Simulation summary

Hf on Al's site next to Hf on Al's site in wurtzite AlN (P63mc) (charge +1, spin 1/2, about Cs symmetry, nucleus: Al with 4 N at 1.86 to 1.90 Å, 3.15 Å from the atom with the most spin, mean of 2 alike) was studied in HSE06 (remark: the isotropic part lacks core polarization), where its principal ²⁷Al hyperfine coupling of smallest magnitude equals 14.9 MHz, its aluminum-27 A-tensor principal value ranked second by magnitude equals 15.1 MHz and its largest-magnitude principal component of A(²⁷Al) equals 17.6 MHz.